Crystal, Symmetry, System, Functional, Remark, Result
"aqueous conversion of [VF5(H2O)]⁻ (octahedral, doublet) to [VF5]⁻ (trigonal bipyramidal, doublet)", -, balanced by liquid water, ωB97M-V/SMD//B3LYP-D4 with no outer waters, not checked against measurements, standard-state Gibbs free energy change (25 °C) 14.8 kJ mol⁻¹
Ru(0001) surface with a 1/4 ML p(2×2) oxygen adlayer in hcp hollow sites, -, "Co atom (bonded to N and 3 C, and to 3 Ru of the surface) of intact adsorbed Co(CO)3(NO), coverage 0.99 per nm²", r2SCAN+rVV10, -, d(Co–N) 1.63 Å; d(Co–C) 1.87 Å; distance from adsorbate Co to the bonded surface Ru atom 2.60 Å; z − z(top heavy atom of the adsorbate-free surface) 1.1 Å
N-terminated rock-salt TaN(111) / CsCl-type NiAl(110) junction, -, "listed from the bottom up, matched at 11:8 surface cells, strained by up to 1.8%, each crystal's close-packed rows turned from the last one's by 8°", DFT-PBEsol, the same calculation in r2SCAN missed its lab check; an idealized interface; a layer is distorted or partly rebuilt; this functional has a lower form; counted to the lower form of the bare face, work of adhesion (W_adh) between the lower TaN slab and the upper NiAl slab 0.98 J m-2
rutile TiO2, P4_2/mnm, "F–Al complex (FO–AlTi), charge -1, spin 1/2, about C1 symmetry, nucleus: F with 1 Al at 1.91 Å and 2 Ti at 2.18 to 2.20 Å, part of the defect, 4.44 Å from the atom with the most spin", PBEsol on HSE06 geometries, -, spin density integrated over the atom's Voronoi cell 0.000 electrons
single Na atom adsorbed on Rh(110), -, -, RPBE, the same calculation in r2SCAN+rVV10 missed its lab check on barriers, "E_d (hopping, easiest direction) 0.099 eV; adatom migration barrier for hopping in the second most favorable direction 0.423 eV"
monoclinic HfO2, P2_1/c, "Li–Zr complex (Li_i–Zr_Hf), charge +1", DFT (r2SCAN), -, net atomic charge from Bader analysis for one O atom 1.3 Å from the center of the defect -1.35 e; net atomic charge from Bader analysis for one O atom 1.5 Å from the center of the defect -1.33 e; net atomic charge from Bader analysis for one O atom 2.3 Å from the center of the defect -1.30 e; net atomic charge from Bader analysis for one O atom 2.5 Å from the center of the defect -1.35 e; net atomic charge from Bader analysis for one O atom 2.6 Å from the center of the defect -1.39 e; mean Bader charge per atom for 2 Hf atoms lying 2.7 Å from the defect center 2.63 e
Si, -, "C–Te complex (C_i–Te_Si), net spin 1 μB at charge +1 and 0 μB at charge 0", r2SCAN + one-dimensional multiphonon theory with HSE06 coupling, "other routes probably dominate; such values missed their lab check badly, and real capture can be far faster", "direct non-radiative multiphonon capture cross-section for electrons at 300 K, defect initially in charge state +1 1.4e-18 cm²"
reaction Hf(cyclo[CCHCHCHCH])Cp(NH)Cl* → Hf(cyclo[CCHCHCHCH])(NH)Cl* + (Cp)* on Hf/N-terminated HfN(100), -, -, RPBE//rev-vdW-DF2, -, transition-state energy relative to the adsorbed reactant 1.82 eV
the reaction chd* → cyclo[CH2CHCHCHCHCH]* + H* on Ir(111) precovered with 6.8 Cl per nm², -, "1.03 nm² cell, chd: 1,3-cyclohexadiene", r2SCAN+rVV10//rev-vdW-DF2, "the same calculation in rev-vdW-DF2 missed its lab check on clean surfaces' barriers; the barrier may be too high, as the path starts above the reactants' lowest state; the layer rearranges into a higher form than its reference, and a lower one may exist; any barrier to entering the layer is left out", "transition-state level on the energy profile, with the gas-phase reactant as zero -1.06 eV"
"amorphous multicomponent oxide with In, Ga and Zn cations in a mole ratio of 1:2:1", -, "O atom (bonded to 1 In and 2 Ga; 1.61 Å from the defect) at interstitial H (charge +1; as a hydroxyl; nearest metals Ga at 2.4 Å, Ga at 2.5 Å, In at 2.6 Å, Ga at 2.7 Å and In at 3.0 Å)", HSE06 on r2SCAN geometries, such values missed their lab check; a learned potential made the glass, nuclear quadrupole coupling constant C_Q of ¹⁷O 3.79 MHz
"amorphous multicomponent oxide with In, Ga and Zn cations in a mole ratio of 1:1:4", -, "Zn atom (bonded to 4 O; 3.38 Å from the defect) at an O vacancy holding one H (charge -1; as H on metal; the missing O was bonded to 1 Ga and 2 Zn; nearest metals Zn at 1.4 Å, Ga at 1.8 Å, Zn at 2.0 Å, Zn at 3.4 Å and In at 3.6 Å)", DFT (r2SCAN), "not checked against measurements; a learned potential made the glass; it may ionize in a larger cell; metals trap two of the electrons, and in HSE06 such forms are almost never as stable as charge +1; without the cell's charged background, about 0.2 eV higher per unit of positive charge; with the core hole its sign may differ", initial-state Zn 1s binding energy relative to the average for zinc in the defect-free film -0.12 eV; initial-state ΔBE(Zn 1s) vs. the same atom without the defect 0.03 eV
alpha-quartz SiO2, P3221, "S on O's site next to interstitial O, charge +1, spin 1/2, about C1 symmetry, nucleus: O with 1 S at 1.57 Å and 1 Si at 1.69 Å, 1.57 Å from the atom with the most spin", hybrid DFT (HSE06), -, p contribution to the site's PAW-sphere spin magnetisation 0.181 electrons